With r2SCAN+rVV10, we obtain for a Cl atom (bonded to W; Cl-W 2.26 Å) of intact adsorbed WOCl4 on Ir(111) surface with a 1/4 ML (2×2) oxygen overlayer in fcc hollow sites (coverage 0.98 per nm²) (remark: partly dissociated, with a bond stretched by over 18%; at best metastable, as a reacted form is lower; a bond of the surface opens) a height above the adsorbate-free surface's top heavy atom of 3.3 Å.